Calculated properties

GaAs [F-43m], Al on Ga's site at the Ga core of the 90° Shockley partial, Burgers vector 1/6⟨112⟩, line along ⟨110⟩, glide plane (111), core structure: glide set, with the double-period reconstruction, one defect per 16.0 Å of line by r²SCAN (remark: this method missed its lab check in Si) → segregation energy to the dislocation for charge state 0, sign chosen so that positive means attraction 0.03 eV
cubic SiC (carborundum) [F-43m, cubic], P_C at the C core of the Lomer edge dislocation, Burgers vector 1/2⟨110⟩, line along ⟨110⟩, glide plane (001), core structure: 5/7 ring, one defect per 12.3 Å of line by dielectric-dependent r2SCAN hybrid on r2SCAN geometries (remark: the same calculation in r2SCAN missed its lab check in Si; the crystal between the cell's cores is strongly sheared) → segregation energy to the dislocation for charge state +1, sign chosen so that positive means attraction 1.42 eV
cubic Ge (germanium) [Fd-3m, cubic], tungsten replacing germanium at the Shockley partial of 30° character, Burgers vector 1/6⟨112⟩, line along ⟨110⟩, glide plane (111), core structure: glide set, with its core atoms paired along the line, one defect per 16.1 Å of line by HSE06 on r2SCAN geometries (remark: the same calculation in r2SCAN missed its lab check in Si; an electronic state is unsure) → binding energy to the dislocation (positive = attractive) at a Fermi level 0.11 eV above the VBM 0.28 eV, binding energy to the dislocation (positive = attractive) at a Fermi level 0.61 eV above the VBM 0.46 eV
cubic AlAs (aluminium arsenide) [F-43m, cubic], Cu_Al at the Al core of the 90° Shockley partial dislocation, Burgers vector 1/6⟨112⟩, line along ⟨110⟩, glide plane (111), core structure: glide set, with the double-period reconstruction, one defect per 16.1 Å of line by HSE06 on r2SCAN geometries (remark: the same calculation in r2SCAN missed its lab check in Si; includes the potential of a charged line, which depends on the cell) → E<sub>b</sub> to the dislocation (E<sub>b</sub> > 0 attractive), E<sub>F</sub> at midgap, q<sub>core</sub> = +2, q<sub>bulk</sub> = -1 1.92 eV, segregation energy to the dislocation for charge state +1, sign chosen so that positive means attraction 3.34 eV
Si [Fd-3m], interstitial W at the perfect 60° dislocation, Burgers vector 1/2⟨110⟩, line along ⟨110⟩, glide plane (111), core structure: glide set, with a 5/7 ring and its core atoms paired along the line, one defect per 15.4 Å of line by r²SCAN (remark: this method missed its lab check) → binding energy to the dislocation (positive = attractive) at a Fermi level 0.21 eV above the VBM 0.54 eV, binding energy to the dislocation (positive = attractive) at a Fermi level 0.34 eV above the VBM 0.54 eV
hexagonal AlN (aluminium nitride) [P6<sub>3</sub>mc, hexagonal], substitutional Si on the Al site at a perfect basal ⟨a⟩ screw dislocation, Burgers vector 1/3⟨11-20⟩, line along ⟨11-20⟩, core structure: shuffle set, in the middle of a six-membered ring, one defect per 12.4 Å of line by r²SCAN (remark: this method missed its lab check in Si) → binding energy to the dislocation (positive = attractive) at a Fermi level 0.28 eV above the VBM 0.13 eV, binding energy to the dislocation (positive = attractive) at a Fermi level 4.6 eV above the VBM 2.44 eV
cubic GaP (gallium monophosphide) [F-43m, cubic], Zn dopant on the Ga sublattice at the P-core Lomer dislocation (pure edge), Burgers vector 1/2⟨110⟩, line along ⟨110⟩, glide plane (001), core structure: 5/7 ring, one defect per 15.4 Å of line by HSE06 on r2SCAN geometries (remark: the same calculation in r2SCAN missed its lab check in Si; includes the potential of a charged line, which depends on the cell; the crystal between the cell's cores is strongly sheared) → binding energy to the dislocation (positive = attractive) at a Fermi level 0.37 eV above the VBM 0.84 eV, binding energy to the dislocation (positive = attractive) at a Fermi level 1.59 eV above the VBM 0.84 eV